First-principles data

With r2SCAN, we obtain for vacancy-assisted K migration in Ti$_5$Si$_3$ in P6$_3$/mcm (substitutional on the Ti site, paired with V_Ti) a transition-state potassium magnetic moment of 0 μB, a defect relaxation volume in the saddle-point configuration of 15.9 Å^3, a nearest potassium-titanium distance at the transition state of 2.64 Å and a nearest potassium-silicon distance at the transition state of 2.74 Å.